We ran r²SCAN on an O atom (bonded to 1 In and 3 Zn; to 1 In, 1 Ga and 2 Zn without the defect; 3.99 Å from the defect) at interstitial H (charge -1; as a hydroxyl; nearest metals Ga at 2.4 Å, Zn at 2.5 Å, Ga at 2.7 Å, In at 2.9 Å and Zn at 3.0 Å) in underdense amorphous InGaZnO4 of density 5.53 g/cm³ (remark: such values missed their lab check; a learned potential made the glass; metals trap two of the electrons, and in HSE06 such forms are almost never as stable as charge +1; includes a lasting rearrangement of the glass) and found that its ¹⁷O QCC (C_Q) is 3.72 MHz and its asymmetry ηQ of the quadrupole coupling tensor is 0.45.